DFT results

Formula, Symmetry, Theory, Remark, Enthalpy of mixing ΔH_mix with respect to pure Fd3̄m carbon and Fd3̄m silicon [meV atom⁻¹]
SiC3, P-4m2, DFT (PBE), doubtful: it includes the strain energy of another functional's geometry, 435.5